{"compound": "bare W(110) slab", "system": "reaction SiH3(NiPr2) → SiH3* + NiPr2* (SiH3(NiPr2) = (diisopropylamino)silane) at a full inhibitor layer of butanethiol (bound by BuSH → C4H9S* + ½ H2; 6.1 per nm²), less one molecule per cell,, lateral cell area: 1.48 nm²", "method": "optB88-vdW//r2SCAN+rVV10", "remark": "not checked against measurements; from a constrained structure, not a true saddle; the reference layer relaxed to a lower form", "ETS relative to the separated reactants [eV]": 3.82, "Ea from the adsorbed state [eV]": 4.50, "TS energy on the inhibited surface relative to that on the uninhibited surface, each at its best site [eV]": 6.23}
{"compound": "surface-hydroxylated (-111)-oriented monoclinic HfO₂ carrying 2.3 terminally bound and 2.3 bridged OH per nm²", "system": "reaction O-[C3H9Si]* + HfCl4 → O-HfCl3* + [C3H9Si]Cl at a full inhibitor layer of (dimethylamino)trimethylsilane (bound by SiMe3(NMe2) + H* → SiC3H9* + C2H7N; 3.1 per nm²), less one molecule per cell,, lateral cell area: 1.31 nm²", "method": "optB88-vdW//r2SCAN+rVV10", "remark": "not checked against measurements; the reference layer relaxed to a lower form", "ETS relative to the separated reactants [eV]": -0.89, "Ea from the adsorbed state [eV]": 1.34, "reaction energy before product desorption, relative to the separated reactants [eV]": -1.65, "overall energy change of reaction from isolated reactants to isolated products [eV]": -1.01}
{"compound": "bare TiN(100)", "system": "reaction EtI → C2H4I* + H* (by C-H scission, with the H going to the surface's N; EtI = iodoethane), 1.16 nm² cell, gas at 10 Pa", "method": "transition-state theory on rev-vdW-DF2//r2SCAN+rVV10", "remark": "this method missed its lab check on sticking probabilities; a lower path may exist; with estimated vibrations", "log10 of the forward rate constant from the adsorbed state (s⁻¹) at 250 °C": 2.7}
{"compound": "amorphous SiO₂ with a methylated surface, used as a model of SiOCH, having 2.8 Si-CH₃ and 1.4 OH per square nanometer", "system": "reaction C2H3O2* + N2H4 → AcOH + NHNH2* at a full inhibitor layer of acetic acid (bound by AcOH + OH* → C2H3O2* + H2O; 0.7 per nm²), 1.45 nm² supercell, gas pressure 10 Pa", "method": "transition-state theory on rev-vdW-DF2//r2SCAN+rVV10", "remark": "r2SCAN+rVV10 missed its lab check on layers' densities and losses; a higher saddle may lie on the way; one patch of a glass that a learned potential made; the slab may have a lower form", "log10 of the net turnover frequency in s⁻¹ at 150 °C, neglecting competing reactions": -2.8, "log10 of the net turnover frequency in s⁻¹ at 250 °C, neglecting competing reactions": -2.3, "log10 of the net turnover frequency in s⁻¹ at 350 °C, neglecting competing reactions": -2.0, "log10 of the net turnover frequency in s⁻¹ at 450 °C, neglecting competing reactions": -1.7}
{"compound": "bare Ru(0001) slab", "system": "reaction [C4H9S]* + SiH2(NEt2)2 → NEt2* + [C4H9S]SiH2(NEt2) (SiH2(NEt2)2 = bis(diethylamino)silane) at a full inhibitor layer of butanethiol (bound by BuSH → C4H9S* + ½ H2; 5.7 per nm²), less one molecule per cell,, 1.57 nm² supercell, gas pressure 10 Pa", "method": "transition-state theory on rev-vdW-DF2//r2SCAN+rVV10", "remark": "not checked against measurements; from a constrained structure, not a true saddle; the final products' energy is unknown; with estimated vibrations", "log10 of the net turnover frequency in s⁻¹ at 150 °C, neglecting competing reactions": -39.1, "log10 of the net turnover frequency in s⁻¹ at 250 °C, neglecting competing reactions": -32.3, "log10 of the net turnover frequency in s⁻¹ at 350 °C, neglecting competing reactions": -27.7}
{"compound": "bare Cu(111) slab", "system": "tricarbonyl(trimethylenemethane)ruthenium adsorbed on a full inhibitor layer of HCOOH (bound by HCOOH → CHO2* + ½ H2; 6.7 per nm²), less one molecule per cell,, 1.48 nm² supercell, gas pressure 10 Pa", "method": "transition-state theory on rev-vdW-DF2//r2SCAN+rVV10", "remark": "not checked against measurements; with estimated vibrations", "lg θeq for molecular adsorption at 250 °C, with no reactions considered": -8.3}
{"compound": "bare Pt(111) slab", "system": "reaction C6H9* + H2O → hexyne + OH* at a full inhibitor layer of 3-hexyne (bound by hexyne → C6H9* + ½ H2; 3.0 per nm²), 1.67 nm² supercell, gas pressure 10 Pa", "method": "transition-state theory on optB88-vdW//r2SCAN+rVV10", "remark": "r2SCAN+rVV10 missed its lab check on layers' densities and losses; the loss may only thin the layer", "log10 of the net turnover frequency in s⁻¹ at 150 °C, neglecting competing reactions": -17.1, "log10 of the net turnover frequency in s⁻¹ at 250 °C, neglecting competing reactions": -13.6, "log10 of the net turnover frequency in s⁻¹ at 350 °C, neglecting competing reactions": -11.3, "log10 of the net turnover frequency in s⁻¹ at 450 °C, neglecting competing reactions": -9.6}